Simulation summary

- subsurface interstitial N in stepped Ru(10-15), 1.0 N atoms/nm², most stable site 2.15 to 4.3 Å deep: r2SCAN+rVV10 on rescaled rev-vdW-DF2 geometries (remark: the same calculation in rev-vdW-DF2 missed its lab check on pure metals) absorption energy of N relative to NH3(g) − 3/2 H2(g) (negative = exothermic) 2.69 eV, relative energy vs. surface N 3.18 eV
- chlorine interstitial in the subsurface region of IrSi(011) (Si-terminated), axes b < a < c, 1.3 Cl atoms/nm², most stable site up to 2.15 Å deep: rev-vdW-DF2 (remark: this method missed its lab check on pure metals; a host atom moved far off its site; metastable, as a structure with a displaced host atom lies over 1 eV lower) energy change on inserting one Cl atom into the solid from gaseous HCl with evolution of ½ H2 gas (negative if energy is released) 4.98 eV, relative energy vs. surface Cl 6.35 eV
- interstitial oxygen impurity just beneath the (100) face of iridium, 1.7 O atoms/nm², most stable site up to 2.15 Å deep: RPBE on rescaled rev-vdW-DF2 geometries (remark: the same calculation in rev-vdW-DF2 missed its lab check on pure metals; the real surface reconstructs, unlike this one) ΔE_abs of O vs. gas-phase H2O − H2 (negative = exothermic) 4.08 eV, relative energy vs. surface O 3.36 eV
- interstitial hydrogen impurity just beneath the (110) face of copper, 1.8 H atoms/nm², most stable site 2.15 to 4.3 Å deep: RPBE on rescaled rev-vdW-DF2 geometries E_abs(H) vs. ½ H2(g) (exothermic if < 0) 0.61 eV
- interstitial fluorine impurity just beneath the (100) face of molybdenum, 1.3 F atoms/nm², most stable site up to 2.15 Å deep: r2SCAN+rVV10 on rescaled rev-vdW-DF2 geometries (remark: the same calculation in rev-vdW-DF2 missed its lab check on pure metals) energy change on inserting one F atom into the solid from gaseous HF with evolution of ½ H2 gas (negative if energy is released) 3.61 eV, relative energy vs. surface F 5.47 eV
- subsurface O interstitial in Si-terminated C49-TiSi2(021), axes a < c < b, 1.2 O atoms/nm², most stable site 2.37 to 4.73 Å deep: r2SCAN+rVV10 on rescaled rev-vdW-DF2 geometries (remark: the same calculation in rev-vdW-DF2 missed its lab check on pure metals; the real surface would probably be partly covered by its own adatoms) ΔE_abs of O vs. gas-phase H2O − H2 (negative = exothermic) 1.67 eV, relative energy vs. surface O 3.00 eV
- chlorine interstitial in the subsurface region of TaSi2(10-12) (Si-terminated), 1.0 Cl atoms/nm², most stable site 2.15 to 4.3 Å deep: r2SCAN+rVV10 on rescaled rev-vdW-DF2 geometries (remark: the same calculation in rev-vdW-DF2 missed its lab check on pure metals; metastable, as a structure with a displaced host atom lies over 1 eV lower) energy change on inserting one Cl atom into the solid from gaseous HCl with evolution of ½ H2 gas (negative if energy is released) 7.28 eV
- H occupying an interstitial site under the N-terminated (10-11) surface of epsilon-TaN, 1.2 H atoms/nm², most stable site up to 2.15 Å deep: rev-vdW-DF2 (remark: this method missed its lab check on pure metals) E_abs(H) vs. ½ H2(g) (exothermic if < 0) 0.36 eV, relative energy vs. surface H 1.32 eV